Computed values

[RPBE ΔSCF on r2SCAN+rVV10 geometries] bare (001) surface of C54-TiSi2, surface Ti atom (bonded to 7 Si, and to N and Ta of the adsorbate; 0.1 Å above the adsorbate-free surface's top heavy atom) beside reacted Ta(NtBu)(NEt2)3 (split into C12H29N3Ta (on Si and Ti) and C4H10N (on Si and Ti)), at a coverage of 0.64/nm² (remark: its lab check passed, but had no case like this; the thin slab distorts; the surface is metastable, as it has a lower form; its calibration, in a metal, may not carry over; other products may be lower): Ti 2p3/2 BE (vs. EF, one-point calibration to experiment) = 453.90 eV
[RPBE ΔSCF on r2SCAN+rVV10 geometries] pristine TiN(100), surface Ti atom (bonded to 5 N, and to N of the adsorbate; 0.1 Å below the adsorbate-free surface's top heavy atom) beside intact adsorbed aniline, at a coverage of 0.86/nm² (remark: its lab check passed, but had no case like this; its calibration, in a metal, may not carry over): Ti 2p3/2 BE (vs. EF, one-point calibration to experiment) = 454.83 eV